crystal & space group & system & functional & calculated HOMO-LUMO gap [eV] \\
\hline
TaNb$_{5}$P$_{6}$ & C2 & - & DFT-HSE06 & 0.044 \\
RuSn & Pm-3m & neutral Sn-site vacancy (V$_{Sn}$), periodic cell with 32 atoms & r2SCAN0 & 0.000 \\
Ga$_{4}$B$_{2}$As$_{5}$Sb & P3m1 & Sn substituting for As (Sn$_{As}$) (site 4 of 5), 6.67% Sn-doped & DFT-PBEsol & 0.000 \\
Pb$_{2}$SeTe & C2/m & - & DFT-HSE06 & 0.992 \\